Calculated properties

Compound  Symmetry  System  Theory  Calculated band-gap energy [eV]  measured
hexagonal WC  #187  -  PBEsol  0.00  band gap = 0 eV (a metal, no gap)
purple plague (Al$_2$Au)  #225  +1% biaxial strain in the (111) plane  HSE06  0.00  unstrained Al2Au (Fm-3m): band gap = 0 eV (a metal, no gap)
C$_6$N$_4$  #14  at 6 GPa  HSE06+D3  2.61  -
MoO3-II  P21/m  +1.5% uniaxial strain along [100]  M08-SO  6.69  unstrained MoO3 (Pnma): band gap = 2.9 eV (direct)
AuCl$_3$  #14  -  r²SCAN+D3(BJ)  1.39  -
CoSr$_3$N$_3$  #63  -  HSE06  1.40  -
CO$_2$  #60  -  r2SCAN  7.24  -
ordered SrAgBiSe$_{1.5}$S$_{1.5}$  #6  -  HSE06  1.73  -
Ni$_{14}$PtFe  #38  -0.75% biaxial strain in the (100) plane  HSE06  0.00  -
ZrVS$_4$  #82  -  HSE06  1.61  -
Zn$_3$Cd$_3$S$_2$Se$_4$  #156  -  HSE06  1.80  -
AlInO$_3$  #161  -3% biaxial strain in the (10-10) plane, other dimensions held  HSEsol  4.25  -
GaAlNp  #191  -  HISS  0.00  -
Al$_3$CuAg$_4$  #10  -  HSE03  0.00  -
chalcopyrite SnCdP$_2$  -  +1% biaxial strain in the (100) plane  PBEsol  0.34  unstrained SnCdP2 (chalcopyrite, I-42d): band gap = 1.17 eV (298 K, direct)
Co$_2$NbMg  #225  -  r²SCAN+SOC  0.00  -